We ran HSEsol on Ta₂Nb₄MoW₅ [Cm] and found that its density of states within about 0.4 eV of the Fermi level is 0.618 states/eV per atom and its energy of mixing from TaNb2Mo3 and TaNb2W3 in the P2/m structure is -0.511 meV/atom.
When Mn3CoB2 [Fmm2] is calculated with r2SCAN+rVV10, the density of states within about 0.4 eV of the Fermi level is 0.619 states/eV per atom, the spin polarisation near the Fermi level is 0.63 % and the largest spin moment on one atom is 2.667 μB.
We ran rSCAN on Y₂TiAlC [P4/mmm] and found that its density of states within about 0.4 eV of the Fermi level is 0.714 states/eV per atom.
We ran hybrid DFT (HSE06) on CdMgSn [P4/nmm] (on the lattice of CdMnSn) and found that its density of states within about 0.4 eV of the Fermi level is 0.321 states/eV per atom.
When ordered CoPt₄Zn₀.₅Cd₀.₅ [I4/mmm] (at 10 GPa) is calculated with DFT (PBEsol), the density of states within about 0.4 eV of the Fermi level is 0.806 states/eV per atom, the spin polarisation near the Fermi level is -23.49 % and the largest spin moment on one atom is 1.943 μB.
When ordered Hf₀.₅Zr₀.₅PtSe₂Te₂ [C2/m] is calculated with rVV10, the density of states within about 0.4 eV of the Fermi level is 0.268 states/eV per atom, the shear modulus (Hill average) is 24.72 GPa, the Young's modulus (Hill average) is 61.65 GPa, the highest zone-centre vibration of the computed cell is 208.8 cm⁻¹, the energy of mixing from HfPtSe2Te2 and ZrPtSe2Te2 in the P-3m1 structure is 0.139 meV/atom and the Poisson's ratio (Hill average) is 0.247.
When Y₃PSe₂ [C2/m] is calculated with HSE12s, the density of states within about 0.4 eV of the Fermi level is 0.359 states/eV per atom.
We ran PBEsol+SOC on Ni₃Sb [Pm3̄m] and found that its density of states within about 0.4 eV of the Fermi level is 0.782 states/eV per atom.
When MgPd₂Au [C2/m] is calculated with SG4, the density of states within about 0.4 eV of the Fermi level is 0.609 states/eV per atom.
When Au₃CoNi₂O₆ [C2/m] is calculated with hybrid DFT (HSE06) (remark: not the ground state), the density of states within about 0.4 eV of the Fermi level is 0.260 states/eV per atom, the spin polarisation near the Fermi level is 49.96 % and the largest spin moment on one atom is 1.652 μB.
When Fr2PdPtO4 [Amm2] is calculated with hybrid DFT (HSE06), the density of states within about 0.4 eV of the Fermi level is 0.444 states/eV per atom and the energy of mixing from FrPtO2 and FrPdO2 in the Cmcm structure is -7.695 meV/atom.
When Sr₆Ag₃AlSn₂ [C2] is calculated with MS1, the density of states within about 0.4 eV of the Fermi level is 0.668 states/eV per atom.
We ran DFT (LDA) on ordered W₁.₅Mo₁.₅AlC₂ [P3̄m1] and found that its density of states within about 0.4 eV of the Fermi level is 0.681 states/eV per atom.
When Ti₃C₂Ge MAX phase (-1.6% biaxial strain in the (0001) plane) is calculated with optB88-vdW, the density of states within about 0.4 eV of the Fermi level is 0.331 states/eV per atom.
We ran HSE06+D3(BJ) on Y2HfN2 [C2/m] and found that its density of states within about 0.4 eV of the Fermi level is 0.434 states/eV per atom.
We ran SCAN on CoNi₃Si₈ [Pm3̄m] (-1.5% uniaxial strain along [110]) and found that its density of states within about 0.4 eV of the Fermi level is 0.149 states/eV per atom.
When Al3N2As [P3m1] (on the lattice of Ga3N2As) is calculated with hybrid DFT (HSE06), the density of states within about 0.4 eV of the Fermi level is 0.070 states/eV per atom.
When Ti8Fe2ZnCd [I4/mmm] (-0.75% uniaxial strain along [001]) is calculated with HISS, the density of states within about 0.4 eV of the Fermi level is 0.467 states/eV per atom, the energy relative to the unstrained cell is 0.246 meV/atom and the uniaxial stress, positive in tension is -0.726 GPa.
When Zr₈Fe₃Ni [P422] is calculated with DFT (r2SCAN), the density of states within about 0.4 eV of the Fermi level is 0.967 states/eV per atom.
We ran TM on AlSnSe₂ [I4/mcm] and found that its density of states within about 0.4 eV of the Fermi level is 0.296 states/eV per atom.
When Pt₃Cu₂Ga [P2/m] is calculated with optB86b-vdW, the density of states within about 0.4 eV of the Fermi level is 0.395 states/eV per atom.
We ran optB88-vdW on Mn₂RuAl₂Ga [I4mm] and found that its density of states within about 0.4 eV of the Fermi level is 0.793 states/eV per atom, its spin polarisation near the Fermi level is -50.59 % and its largest spin moment on one atom is 2.410 μB.
We ran AM05 on Zr₂TaRu₆Zn₃ [Cmmm] and found that its density of states within about 0.4 eV of the Fermi level is 0.870 states/eV per atom.
When Rb₂TaF₄ [I4/mmm] (on the lattice of Rb2VF4) is calculated with DFT (r2SCAN), the density of states within about 0.4 eV of the Fermi level is 0.635 states/eV per atom and the highest zone-centre vibration of the computed cell is 558.4 cm⁻¹.